DFT results

formula; system; functional; entropy at 298 K and 1 bar relative to the separated reactants [J/(mol K)]; total Hirshfeld charge on the first reactant's atoms [e]; net spin population on the first reactant's atoms
the reactant complex of the gas-phase abstraction Ir(MeCp)(cod) + H → Ir(cyclo[CH2CH2CHCHCH2CHCHCH])(MeCp) + H2; "doublet; cod: 1,5-cyclooctadiene"; ωB97X-D3(BJ); -61.6; -0.02; 0.02